Computed values

TmPtSb in F-43m, N on Sb's site, in the growth that favours it most by r²SCAN with HSE06 band edges (remark: further charges may be stable) -> ΔE_f(q = -1) with the Fermi energy at the VBM 4.79 eV, ΔE_f(q = -2) with the Fermi energy at the VBM 5.26 eV, ΔE_f(q = -3) with the Fermi energy at the VBM 6.33 eV